DFT results

compound, space group, theory, result
Sr2Sc2Sn2O, I4/mmm, DFT-r2SCAN, interband part of Im ε(ω) at a photon energy of 0.5 eV 17; interband part of Im ε(ω) at a photon energy of 0.75 eV 17; interband part of Im ε(ω) at a photon energy of 1 eV 13; interband part of Im ε(ω) at a photon energy of 1.25 eV 12; interband part of Im ε(ω) at a photon energy of 1.5 eV 14; interband part of Im ε(ω) at a photon energy of 2 eV 12
CaZr3Rh4, R-3m, DFT-r2SCAN, interband part of Im ε(ω) at a photon energy of 0.5 eV 59; interband part of Im ε(ω) at a photon energy of 0.75 eV 34; interband part of Im ε(ω) at a photon energy of 1 eV 27; interband part of Im ε(ω) at a photon energy of 1.25 eV 22; interband part of Im ε(ω) at a photon energy of 1.5 eV 18; interband part of Im ε(ω) at a photon energy of 2 eV 14
Ca₃Al₅, P6₃/mmc, DFT-r2SCAN, interband part of Im ε(ω) at a photon energy of 0.5 eV 49; interband part of Im ε(ω) at a photon energy of 0.75 eV 47; interband part of Im ε(ω) at a photon energy of 1 eV 41; interband part of Im ε(ω) at a photon energy of 1.25 eV 31; interband part of Im ε(ω) at a photon energy of 1.5 eV 22; interband part of Im ε(ω) at a photon energy of 2 eV 21
Y₂Cu₄GaSi₃, P4̄m2, DFT-r2SCAN, interband part of Im ε(ω) at a photon energy of 3 eV 13; interband part of Im ε(ω) at a photon energy of 5 eV 9.3